First-principles data

[HSE06 ΔSCF on r2SCAN geometries] m-hafnium(IV) oxide, complex formed by fluorine at an interstitial site and a substitutional zirconium impurity at the hafnium site, charge -1, atom: F with 2 Hf at 2.15 to 2.29 Å, 6 O at 2.26 to 2.58 Å and 1 Zr at 2.43 Å, part of the defect (remark: such values missed their lab check, which had only other elements): core-level F 1s binding-energy shift (relative to F on O's site at charge +1) = -2.21 eV